Computed values

SrMg2P2O8 in P-3 by mBJ → conduction-band effective mass 0.57 m₀
GaAlB2N4 in Pm by r2SCAN (remark: doubtful) → conduction-band effective mass 0.77 m₀
Hg3NBr3 in Pm by PBEsol → conduction-band effective mass 0.18 m₀
SnPbSi2O8 in P2/m by N12 → conduction-band effective mass 0.28 m₀
Ga2AlBAs4 in P-42m by r2SCAN → conduction-band effective mass 0.22 m₀
Rb2SeCl4Br2 in I4/mmm by r2SCAN+D4 → conduction-band effective mass 0.51 m₀
VIrSi in F-43m by r2SCAN → conduction-band effective mass 0.38 m₀
AgAuAl2O4 in P-6m2 by PBEsol+D3 → conduction-band effective mass 0.52 m₀